| Crystal | Symmetry | Theory | Remark | Mean magnitude of the group velocity on the Fermi surface [10⁵ m/s] |
|---|---|---|---|---|
| LaHfPd₂ | P4/mmm | rev-vdW-DF2 | doubtful | 3.994 |